Calculated properties

La$_{3}$CoSn$_{7}$ in Amm2, no. 38 was studied in r2SCAN+rVV10, where its total magnetic moment per atom equals 0.00 μ_B/atom.
Ag$_{2}$ZnSiTe$_{4}$ in I$\bar{4}$, no. 82 (temperature: 300, carriers: electrons, doping: 19) was studied in AMSET in r2SCAN with spin-orbit coupling, where its AMSET-calculated electron mobility μ$_{e}$ at 300 K equals 943 cm²/Vs, its AMSET-predicted Seebeck coefficient α at 300 K for 10¹⁹ cm⁻³ electron doping equals -122 μV K⁻¹ and its peak n-type thermoelectric power factor S²σ at 300 K from AMSET equals 12.2 μW/(cm K²).
hexagonal pentatitanium trisilicide was studied in r2SCAN+rVV10, where its E$_{form}$ equals -0.82 eV atom⁻¹. Experiment gives Ti5Si3 (P63/mcm) a formation enthalpy of -580.3 kJ/mol, or -0.7518 eV/atom (298 K).
Within r2SCAN, Fe3Pd5 in Cmmm is found to have an E$_{form}$ of -0.13 eV atom⁻¹.